At the r2SCAN+rVV10 level, the reaction O-H* + SiCl4 + NMe3 → O-SiCl3* + NMe3·HCl (first ligand exchange) on α-cristobalite SiO2(101) with 4.9 single silanols per nm² (1.63 nm² cell) (remark: not checked against measurements) shows a joint adsorption energy of both molecules before reaction, negative if bound of -1.34 eV, a reaction energy from separated reactants to separated products of -1.19 eV, a net energy change from isolated reactants to isolated products at the most favorable site examined of -1.32 eV, a relative energy of the adsorbed product state before desorption (separated reactants = 0) of -2.59 eV and an energy change on desorption of the product molecule (adsorbed → gas) of 1.40 eV.